{"compound": "SiO2 on relaxed Si0.75Ge0.25(001)", "system": "Ge atom (bonded to 2 Si at 2.40 to 2.45 Å and 1 Ge at 2.48 Å; 0.0 Å from the defect's centre; 1.0 Å into the Si0.75Ge0.25 from the interface) at a Ge dangling bond (backed by two Si and one Ge) (charge -1; 1.0 Å into the Si0.75Ge0.25 from the interface) in a stack", "method": "hybrid DFT (HSE06)", "remark": "one small model of the interface; the alloy is an ordered stand-in", "net charge on Ge from ground-state IAO population analysis [e]": -0.24}